Calculated properties

| formula | space group | system | theory | remark | result | experiment |
|---|---|---|---|---|---|---|
| Re4Co3B4 | P4/mbm, #127 | - | PBE | - | largest spin moment on one atom 0.140 μB | - |
| Ge2BiSb3Se8 | C222, #21 | - | LDA | - | volume 26 Å³/atom | - |
| Co3NiCu3Zn | P-6m2 | - | LDA | - | magnetic moment 0.6 μB/atom | - |
| GdZn3 | Pmmm, #47 | - | MACE-MPA-0 (machine-learned potential) | not the ground state | volume 20 Å³/atom | - |
| Mo3Sb2 | R-3m, #166 | - | MACE-MPA-0 (machine-learned potential) | without LO-TO splitting | highest zone-center phonon 162 cm-1 | - |
| Ga2InBN4 | P3m1 | - | optB88-vdW | - | calculated band gap 1.0 eV | - |
| Cs2AuAsCl6 | P4/mmm, #123 | - | PET-MAD-S 1.6 (machine-learned potential) | - | shear modulus (Hill average) 12.78 GPa; Young's modulus (Hill average) 33.14 GPa; elastic constant C11 67.12 GPa; elastic constant C12 26.06 GPa; elastic constant C13 12.87 GPa; elastic constant C33 30.23 GPa | - |
| K2RbBiCl6 | Fm-3m | - | LAK | - | volume 38 Å³/atom | - |
| Ta2CuNiAl8 | P4/mmm, #123 | - | SevenNet-l3i5 (machine-learned potential) | - | elastic constant C44 60.03 GPa | - |
| Ta4OSe7 | P3m1, #156 | - | PBE+D3(BJ) | - | calculated band gap 0.0 eV | - |
| AgCuS | Cmcm, #63 | (100) in-plane biaxial strain of +0.75% | PBEsol | doubtful | strain normal to the (100) plane -0.769 % | - |
| Hf4SSe7 | P3m1, #156 | (0001) in-plane biaxial strain of -1% | HSE06@PBE | - | calculated smallest direct gap 2.132 eV | - |
| HSnPO3 | - | two-dimensional crystal | PBEsol | - | hole mass (harmonic mean over directions) 1.325 m_e | - |
| InBN2 | Cm | +2% uniaxial strain along [010] | r2SCAN | - | longest distance from N to its first shell of neighbours 1.558 Å; mean transverse strain -0.405 % | - |
| h-BN | P6_3/mmc, #194 | - | HSE06@PBE | - | calculated band gap 4.8 eV | band gap 5.9 eV (hexagonal) |
| TiSiO4 | Cmmm, #65 | - | GW (G0W0@LDA) | - | calculated band gap 2.9 eV | - |